{"compound": "monoclinic Pt3Se4Te2", "space_group": "Cm, #8", "method": "vdW-DF3-opt2", "density of states within about 0.2 eV of the Fermi level [states/eV per atom]": 0.332}
{"compound": "L21 TiCu2Al", "system": "substitutional Zn on the Al site, on 1 of 8 sublattice sites", "method": "r2SCAN+SOC", "density of states within about 0.4 eV of the Fermi level [states/eV per atom]": 0.398}
{"compound": "LaRu2GeP", "space_group": "I4mm", "system": "(100) surface, 8.3 Å film", "method": "PBEsol", "computed band gap [eV]": 0.0}
{"compound": "monoclinic Hg2Ge2P3As", "space_group": "C2, #5", "method": "HSE06", "computed widest gap near the Fermi level [eV]": 0.551, "computed gap between filled and empty levels [eV]": 0.551}
{"compound": "GaAl3N2P2", "space_group": "Cm", "system": "S substituting for N (next to 3 Al and 1 Ga), 1 in 8", "method": "PET-OMat-S (machine-learned potential)", "substitution energy [eV]": -0.2}
{"compound": "hexagonal TiCo3", "space_group": "P6_3/mmc, #194", "system": "(10-10) face, d_slab = 10.9 Å", "method": "PBEsol", "net magnetic moment [μB per atom]": 0.7}
{"compound": "tetragonal Y3Au2Al", "space_group": "P4/mmm, #123", "method": "HSE06", "elastic constant C33 [GPa]": 116.5, "elastic constant C44 [GPa]": 43.16, "Poisson's ratio (Hill average)": 0.292, "longitudinal speed of sound in a polycrystal [km/s]": 3.980, "transverse speed of sound in a polycrystal [km/s]": 2.156, "elastic Debye temperature [K]": 250.5}
{"compound": "Gd2SCl4", "space_group": "C2/c", "system": "neutral Cl-on-S antisite, 28-atom cell, from the pure elements", "method": "PBEsol", "formation energy [eV]": -0.4}
{"compound": "monoclinic Ti4InGa", "space_group": "C2/m, #12", "system": "(110) face, d_slab = 11.4 Å", "method": "PBEsol", "density of states within about 0.2 eV of the Fermi level [states/eV per atom]": 1.182}
{"compound": "orthorhombic Ta2Ti3NbMo10", "space_group": "Amm2, #38", "method": "PBEsol", "longitudinal speed of sound in a polycrystal [km/s]": 5.701, "transverse speed of sound in a polycrystal [km/s]": 2.793, "elastic Debye temperature [K]": 373.2}
{"compound": "MnNiCu2", "space_group": "I-4m2", "method": "PBEsol", "lowest optical phonon at the zone centre (negative if imaginary) [cm⁻¹]": 187.5}
{"compound": "orthorhombic BeSiN2", "space_group": "Pna2_1, #33", "system": "substitutional Co on the Si site, on 1 of 8 sublattice sites", "method": "TM", "remark": "doubtful: it includes the strain energy of another functional's geometry", "substitution energy [eV]": 6.5}
{"compound": "hexagonal Ta4GaGeC2", "space_group": "P-6m2, #187", "method": "r²SCAN", "lattice constant a [Å]": 3.180, "lattice constant c [Å]": 12.93}
{"compound": "β-InSe", "space_group": "P6_3/mmc, #194", "system": "substitutional Hg on the In site, on 1 of 16 sublattice sites", "method": "LAK", "remark": "doubtful: it includes the strain energy of another functional's geometry", "substitution energy [eV]": 2.0}
{"compound": "Pd9Te16N2", "space_group": "P1", "system": "middle pair", "method": "r²SCAN", "shortest distance between the two N atoms [Å]": 4.033}
{"compound": "La2CuGa4Al3", "space_group": "C222", "system": "Fe substituting for Al (5-fold site), 1 in 9", "method": "HSE06", "substitution energy [eV]": 0.5}
{"compound": "trigonal Al8AsSb7", "space_group": "P3m1, #156", "system": "substitutional P on the Sb site (site 2 of 7), on 1 of 21 sublattice sites", "method": "r2SCAN+D3(BJ)", "substitution energy [eV]": -0.7}
{"compound": "monoclinic RbAg3Se2", "space_group": "C2/m, #12", "system": "(100) face, d_slab = 15.0 Å", "method": "HSE06", "surface energy [J/m²]": 0.4}
{"compound": "rhombohedral Ba2BiTaO6", "space_group": "R-3, #148", "system": "substitutional Na on the Ta site, on 1 of 4 sublattice sites", "method": "GAM", "remark": "doubtful: it includes the strain energy of another functional's geometry", "substitution energy [eV]": 8.0}
{"compound": "LaYInGa", "system": "(110) film, about 8 Å thick, with Sn for the outermost In", "method": "rev-vdW-DF2", "computed band gap [eV]": 0.0}
{"compound": "tetragonal SrIn6Ga2", "space_group": "P4/mmm, #123", "method": "r²SCAN", "lattice constant a [Å]": 4.556, "lattice constant c [Å]": 11.08}
{"compound": "antifluorite Mg2C", "system": "(110) face, d_slab = 7.7 Å", "method": "SCAN", "ionization potential [eV]": 4.0}
{"compound": "tetragonal AgHg2TlS4", "space_group": "I-42m, #121", "method": "PET-OMat-S (machine-learned potential)", "bulk modulus [GPa]": 48}
{"compound": "trigonal YCuIn", "space_group": "P31m, #157", "system": "substitutional Fe on the Cu site (next to 3 In and 6 Y), on 1 of 9 sublattice sites", "method": "PBEsol", "density of states within about 0.4 eV of the Fermi level [states/eV per atom]": 0.593, "spin polarisation near the Fermi level [%]": -9.79, "net spin moment of the cell [μB]": 0.613, "largest spin moment on one atom [μB]": 0.900}